DFT results

With r²SCAN+D4, we obtain for Al(SeH)Se in No. 28 an energy of formation of -0.6 eV/atom.

With r2SCAN, we obtain for ScSeBr in No. 59 an electronic permittivity of 5.70.

With PBEsol, harmonic, we obtain for Li2ZnSi in F-43m (element: Zn) a root-mean-square displacement of Zn along one axis at 298 K by PBEsol of 0.097 Å.

Calculations on Si17N21 in No. 12 with r²SCAN, averaged at 300 K yield a mean hole mass of 1.02 mₑ.

With r2SCAN, we obtain for BaNi2P4 in Immm an energy of formation of -0.8 eV/atom.

With phonons alone in PBEsol, at 300 K, we obtain for LaCdIn in No. 186 a mean free path of electrons at 300 K of 29.7 nm.

With PBEsol, we obtain for LuAu2In in No. 225 a density of 14.39 g/cm³ and a states at Fermi level of 0.40 per eV per atom.

With PBEsol, we obtain for YAl2Ge2 in No. 164 a phonon-limited resistivity at 300 K of 16 μΩ cm.

With PBE, we obtain for Li2CaC6P in No. 156 an energy of formation of -0.3 eV/atom.

Calculations on SbPO4 in P21/m with r²SCAN+rVV10 with independent particles and HSE06's gap, at 589 nm yield a birefringence at 589 nm, if that lies below the direct gap of 0.119 and a refractive index at 589 nm, if that lies below the direct gap of 1.89.

Calculations on Cs2InSbCl6 in No. 225 with HSE06 yield a net moment of 0.0 μB/atom.

With r2SCAN, we obtain for KGa2H2Te in No. 8 a net moment of 0.0 μB/atom.